DFT results

Q: What does r2SCAN+rVV10 give for F-43m BAs(110) on Fd-3m Lu2Ti2O7(110)?
A: The work of separation W_sep is 1.09 J/m^2, the minimum atom–atom distance between film and substrate is 1.46 Å and the interface dipole potential is 1.91 eV.

Task: estimate the r2SCAN+rVV10 result for Ta(100) [Im-3m]/BaGeF6(10-10) [R-3m] (remark: this method failed a lab check: work of separation).
Answer: work of separation W_sep 2.04 J/m^2

Task: estimate the r2SCAN+rVV10 result for YSb(100) [Fm-3m]/BaAgP(10-10) [P63/mmc] (remark: this method failed a lab check: work of separation).
Answer: work of separation W_sep 1.10 J/m^2

Q: What does r2SCAN+rVV10 give for SrNiF6(11-20) [R-3m]/MoSe2(0001) [P63/mmc]?
A: The work of separation W_sep is 0.38 J/m^2, the minimum atom–atom distance between film and substrate is 2.87 Å and the interface dipole potential is 2.25 eV.

Task: estimate the r2SCAN+rVV10 result for Sr3Ti2O7(001) [I4/mmm]/BaTe(100) [Fm-3m].
Answer: work of separation W_sep 0.45 J/m^2, minimum atom–atom distance between film and substrate 2.68 Å and interface dipole potential -0.95 eV

Task: estimate the r2SCAN+rVV10 result for HfH2(101) [I4/mmm]/BaSe3(100) [P-421m] (remark: this method failed a lab check: work of separation).
Answer: work of separation W_sep 2.18 J/m^2

Q: What does r2SCAN+rVV10 give for InSe(0001) [R3m]/CdS(10-10) [P63mc]?
A: The work of separation W_sep is 0.33 J/m^2, the minimum atom–atom distance between film and substrate is 3.01 Å and the interface dipole potential is -0.82 eV.

Task: estimate the r2SCAN+rVV10 result for the TiSi2(001) (C54 structure)–W(110) interface (remark: this method failed its lab check).
Answer: work of separation W_sep 4.90 J/m^2, Wad (capped at 2γ_metal) 4.90 J/m^2 and contact angle 75 degrees

Task: estimate the r2SCAN+rVV10 result for the YF3(001) (β-YF3 type)–Mg(0001) interface (remark: this method failed a lab check: a work of adhesion's change between two substrates).
Answer: work of separation W_sep 0.60 J/m^2, Wad (capped at 2γ_metal) 0.60 J/m^2 and contact angle 95 degrees

Q: What does r2SCAN+rVV10 give for Pd7Se2(001) [P21/c]/InVO4(011) [Cmcm] (remark: this method failed a lab check: work of separation)?
A: The work of separation W_sep is 0.98 J/m^2.

Task: estimate the r2SCAN+rVV10 result for bilayer CoTe (remark: this method failed a lab check: work of separation).
Answer: ideal work of separation 0.346 J/m^2

Task: estimate the r2SCAN+rVV10 result for I41/amd ScPO4(110) on Pm-3m BaSnO3(100).
Answer: work of separation W_sep 0.95 J/m^2, minimum atom–atom distance between film and substrate 2.02 Å and interface dipole potential 1.53 eV

Q: What does r2SCAN+rVV10 give for CdZnTe2(001) [P-4m2] [zincblende (100)]/ZnSe2(100) [Pa-3]?
A: The work of separation W_sep is 0.50 J/m^2, the minimum atom–atom distance between film and substrate is 2.56 Å and the interface dipole potential is 0.07 eV.

Q: What does r2SCAN+rVV10 give for MoP(10-10) [P-6m2]/HfZrO4(001) [P-1] [baddeleyite (001)] (remark: this method failed a lab check: work of separation)?
A: The work of separation W_sep is 1.02 J/m^2.

Task: estimate the r2SCAN+rVV10 result for C2/m SrBi2O4(100) on C2/m Ga4GeO8(001).
Answer: work of separation W_sep 0.39 J/m^2, minimum atom–atom distance between film and substrate 3.11 Å and interface dipole potential -0.71 eV

Task: estimate the r2SCAN+rVV10 result for BaAg2(011) [Imma]/MoGe2(001) [Pnma].
Answer: work of separation W_sep 1.64 J/m^2, minimum atom–atom distance between film and substrate 2.68 Å and work function difference (BaAg2 minus MoGe2) -2.97 eV